We ran r2SCAN+SOC on a (001) slab of CuHf<sub>6</sub>Zn<sub>5</sub> (Immm) (6.9 Å film) and found that its DOS near E<sub>F</sub> (about ±0.2 eV) is 0.980 states/eV per atom.
We ran HSE06 hybrid DFT on neutral interstitial H (H<sub>i</sub>) in AgS<sub>4</sub>YZr (Imma) (28-atom cell) and found that its calculated largest energy gap near the Fermi level is 1.474 eV and its calculated occupied-unoccupied gap is 0.000 eV.
When a (010) slab of CuGe<sub>2</sub>Sc<sub>2</sub> (C2/m) (6.0 Å film) is calculated with rev-vdW-DF2, the workfunction is 4.00 eV.
When IrTi<sub>2</sub>V<sub>2</sub> (I4/mmm) is calculated with DFT-LDA, the DOS near E<sub>F</sub> (about ±0.2 eV) is 1.017 states/eV per atom.
We ran HSE06 hybrid DFT on CaMo<sub>2</sub>O<sub>8</sub>Sr (I-4) and found that its calculated band-gap energy is 5.22 eV.
We ran DFT (PBEsol) on Ge substituting for As (next to 2 Al and 2 B) in Al3B2As5 (Cm) (1 in 25) (remark: doubtful) and found that its substitution energy E<sub>sub</sub> is 1.05 eV.
We ran HSE06+D3(BJ) on ScSbS3 (C2/m) (remark: doubtful: it includes the strain energy of another functional's geometry) and found that its enthalpy of formation is -1.17 eV atom⁻¹.
When Ag-site Ta (TaAg) in AgInSe<sub>2</sub> (R-3m) (1 in 13) is calculated with HSE06 hybrid DFT, the calculated occupied-unoccupied gap is 0.000 eV.
We ran rVV10 on In substituting for Sn (site 1 of 3) in CaNb6Sn6 (P6/mmm) (1 in 12) (remark: doubtful: it includes the strain energy of another functional's geometry) and found that its substitution energy E<sub>sub</sub> is 0.58 eV.
When P<sub>2</sub>S<sub>6</sub>Th (P4<sub>2</sub>/m) is calculated with HISS, the calculated smallest valence-to-conduction band gap at the same k-point is 4.082 eV.
When Sb-site Hg (HgSb) (site 3 of 4) in Ge<sub>2</sub>Sb<sub>4</sub>SeTe<sub>7</sub> (Pm) (1 in 8) is calculated with rVV10, the calculated largest energy gap near the Fermi level is 0.217 eV and the calculated occupied-unoccupied gap is 0.000 eV.
We ran DFT (PBEsol) on Ir<sub>2</sub>LaZr<sub>2</sub> (I4/mmm) and found that its lowest zone-center optical phonon frequency (negative if imaginary) is 75.31 cm-1.
When a neutral Pd self-interstitial (Pd<sub>i</sub>) in GaLaPd (P-6m2) (36-atom cell) is calculated with HSE06 hybrid DFT, the DOS near E<sub>F</sub> (about ±0.4 eV) is 0.603 states/eV per atom.
We ran HSE06 hybrid DFT on a neutral Sr vacancy in Sr2Au3AgGa4 (P-4m2) (30-atom cell) and found that its DOS near E<sub>F</sub> (about ±0.4 eV) is 0.379 states/eV per atom.
When a (001) slab of InSn (Pmmn) (13.4 Å film) is calculated with HSE06 hybrid DFT (remark: doubtful: it includes the strain energy of another functional's geometry), the surface energy γ is 0.30 J/m2.
We ran r2SCAN meta-GGA on AlMn (Pm-3m) and found that its net magnetic moment μ is 1.60 μB/atom.
When CuZnO2 (P3m1) is calculated with DFT (PBEsol), the enthalpy of formation is -0.94 eV atom⁻¹.
When MoNi<sub>2</sub>Zn (P4/mmm) is calculated with DFT (PBEsol), the Debye characteristic temperature from elastic data is 464.1 K.
When a (100) slab of InLa<sub>2</sub>Zn<sub>2</sub> (P4/mbm) (10.8 Å film) is calculated with N12 (remark: doubtful: it includes the strain energy of another functional's geometry), the surface energy γ is 1.03 J/m2.
We ran PET-MAD-S 1.6+D3(BJ) (machine-learned potential) on a two-dimensional (2D) nanosheet of I<sub>3</sub>NbTe (P2/c) (2 layers) and found that its cleavage energy is 0.26 J/m2.
When a (010) slab of CuInSe<sub>3</sub>Sr (P2<sub>1</sub>/m) (6.1 Å film) is calculated with r2SCAN meta-GGA, the electron affinity is 3.35 eV.
We ran r2SCAN meta-GGA on Al-site Ag (AgAl) in AlSb (F-43m) (1 in 27) (remark: doubtful: the moment doesn't fit the electron count, so bands are partly filled on this k-mesh) and found that its total spin magnetic moment of the cell is 1.25 μ_B and its largest on-site spin moment is 0.109 μ_B.
When Cu-site Cd (CdCu) in stannite-type Cu<sub>2</sub>GeHgS<sub>4</sub> (1 in 8) is calculated with PBEsol+D3(BJ) (remark: doubtful: it includes the strain energy of another functional's geometry), the substitution energy E<sub>sub</sub> is 0.52 eV.
We ran DFT (PBEsol) on AgAuGaTi (P4/nmm) and found that its cell volume per atom is 16.4 Å^3/atom.